GaAlP2 (P-4m2), at 300 K
functional: r²SCAN
lattice thermal conductivity (a): 57 W/(m K)
lattice thermal conductivity (b): 57 W/(m K)
lattice thermal conductivity (c): 43 W/(m K)

CsTmZnTe₃ (Cmcm), 300 K
functional: r2SCAN+rVV10
lattice thermal conductivity: 1.2 W/(m K)
isotopically pure lattice thermal conductivity: 1.2 W/(m K)
lattice thermal conductivity in 100 nm grains: 0.97 W/(m K)
lattice thermal diffusivity: 1.1 mm²/s
isochoric heat capacity: 1.16 MJ/(m³ K)
heat capacity weighted anharmonic linewidth percent of frequency: 2.1

KMnF₄ (P2₁/c), 300 K
functional: r2SCAN+U
lattice thermal conductivity: 1.2 W/(m K)
isotopically pure lattice thermal conductivity: 1.2 W/(m K)
lattice thermal conductivity in 100 nm grains: 1.2 W/(m K)
lattice thermal diffusivity: 0.49 mm²/s
isochoric heat capacity: 2.50 MJ/(m³ K)
heat capacity weighted anharmonic linewidth percent of frequency: 6.2

ErVO₄ (I4₁/amd), 300 K
functional: r²SCAN
lattice thermal conductivity (a): 7.2 W/(m K)
lattice thermal conductivity (b): 7.2 W/(m K)
lattice thermal conductivity (c): 8.9 W/(m K)

SrTaO₃ (Pnma), 600 K
functional: r²SCAN
remark: metallic, and in good metals electrons carry most of the heat; the lattice part leaves out scattering by electrons, so may be too high
lattice thermal conductivity: 3.0 W/(m K)
isotopically pure lattice thermal conductivity: 3.0 W/(m K)
lattice thermal conductivity in 100 nm grains: 2.9 W/(m K)
lattice thermal diffusivity: 1.0 mm²/s
isochoric heat capacity: 2.99 MJ/(m³ K)
heat capacity weighted anharmonic linewidth percent of frequency: 4.6

GaO (P4₁2₁2), 300 K
functional: r²SCAN
lattice thermal conductivity (a): 8.0 W/(m K)
lattice thermal conductivity (b): 8.0 W/(m K)
lattice thermal conductivity (c): 11 W/(m K)

CoPt₃O₆ (Cmmm), 600 K
functional: r2SCAN+U
lattice thermal conductivity (a): 12 W/(m K)
lattice thermal conductivity (b): 10 W/(m K)
lattice thermal conductivity (c): 17 W/(m K)

Ho₂CuB₄O₁₀ (P2₁/c), 600 K
functional: r²SCAN
lattice thermal conductivity: 4.3 W/(m K)
isotopically pure lattice thermal conductivity: 4.3 W/(m K)
lattice thermal conductivity in 100 nm grains: 3.4 W/(m K)
lattice thermal diffusivity: 1.1 mm²/s
isochoric heat capacity: 3.89 MJ/(m³ K)
heat capacity weighted anharmonic linewidth percent of frequency: 2.6

LuScO3 (P63cm), at 600 K
functional: r²SCAN
lattice thermal conductivity: 4.7 W/(m K)
isotopically pure lattice thermal conductivity: 4.8 W/(m K)
lattice thermal conductivity in 100 nm grains: 3.4 W/(m K)
lattice thermal diffusivity: 1.6 mm²/s
isochoric heat capacity: 3.00 MJ/(m³ K)
heat capacity weighted anharmonic linewidth percent of frequency: 4.3

AgZnCr₄Se₈ (F4̄3m), 300 K
functional: r²SCAN
remark: metallic, and in good metals electrons carry most of the heat; the lattice part leaves out scattering by electrons, so may be too high
lattice thermal conductivity: 5.9 W/(m K)
isotopically pure lattice thermal conductivity: 6.0 W/(m K)
lattice thermal conductivity in 100 nm grains: 2.9 W/(m K)
lattice thermal diffusivity: 3.2 mm²/s
isochoric heat capacity: 1.83 MJ/(m³ K)
heat capacity weighted anharmonic linewidth percent of frequency: 0.95

CsTlY2S4 (P-6m2), at 300 K
functional: r2SCAN+rVV10
lattice thermal conductivity (a): 3.4 W/(m K)
lattice thermal conductivity (b): 3.4 W/(m K)
lattice thermal conductivity (c): 1.3 W/(m K)

V₂OF₄ (C2/c), 600 K
functional: r2SCAN+U
lattice thermal conductivity: 4.1 W/(m K)
isotopically pure lattice thermal conductivity: 4.1 W/(m K)
lattice thermal conductivity in 100 nm grains: 3.5 W/(m K)
lattice thermal diffusivity: 1.2 mm²/s
isochoric heat capacity: 3.34 MJ/(m³ K)
heat capacity weighted anharmonic linewidth percent of frequency: 3.8